Calculations on Ag3Ge5P6 (I-43m) with DFT-r2SCAN yield a bulk elastic modulus of 73 GPa.
Calculations on NaAl2GeAs (No. 156) with r²SCAN+rVV10 yield a bulk elastic modulus of 46 GPa.
Calculations on Nb2B2C (No. 164) with DFT-r2SCAN yield a bulk elastic modulus of 303 GPa.
With r²SCAN+rVV10, we obtain for BeIn6As4Se4 (No. 111) a bulk elastic modulus of 51 GPa.
Calculations on NaAgTiSe3 (P-31m) with r²SCAN+rVV10 yield a bulk elastic modulus of 45 GPa.
Calculations on Si19As6H6F4 (P3) with DFT-r2SCAN yield a bulk elastic modulus of 41 GPa.
Calculations on Sc4Ga4Ti7GeNb4Sb4O48 (No. 8) with DFT-r2SCAN yield a bulk elastic modulus of 200 GPa.
With r²SCAN+U, we obtain for LaLuTi2O7 (No. 4) a bulk elastic modulus of 157 GPa.